crystal & symmetry & method & minimum vertical band gap from one-shot GW with spin-orbit coupling [eV] & calculated direct QP gap minus fundamental QP gap (G_0W_0, SOC included) [eV] \\
\hline
Tl$_{6}$Ti$_{2}$O$_{6}$S & C2/m & G0W0 from r²SCAN (with r²SCAN's spin-orbit coupling added) & 2.60 & 0.25 \\
rhombohedral Sb$_{2}$Se$_{3}$ & - & G0W0 from r²SCAN (with r²SCAN's spin-orbit coupling added) & 0.21 & 0.00 \\
K$_{2}$ReN$_{3}$ (potassium rhenium nitride) & Cmcm & G0W0 from r²SCAN (with r²SCAN's spin-orbit coupling added) & 1.95 & 0.10 \\
AcSeS & Pnma & G0W0 from r²SCAN (with r²SCAN's spin-orbit coupling added) & 2.31 & 1.25 \\
BSO4F & P3 & G0W0 from r²SCAN & 11.22 & 0.09 \\
ScBeAsS & P3m1 & G0W0 from r²SCAN (with r²SCAN's spin-orbit coupling added) & 2.37 & 1.05 \\
BaGe2Te5 & P1 & G0W0 from r²SCAN (with r²SCAN's spin-orbit coupling added) & 1.33 & 0.39 \\
CsTiBO$_{4}$ & F-43m & G0W0 from r²SCAN (with r²SCAN's spin-orbit coupling added) & 6.73 & 0.11 \\